First-principles data

Calculations on Si_Al-C_O in sapphire (Al2O3) (charge +2, spin 1/2, about C1 symmetry, nucleus: O with 4 Al at 1.86 to 2.12 Å, 2.53 Å from the atom with the most spin) with HSE yield a p-projected spin magnetization within the atom's PAW sphere of 0.042 electrons.